Simulation summary

- Ga3B3N5P in P3m1: rev-vdW-DF2 volume 13.7 Å^3/atom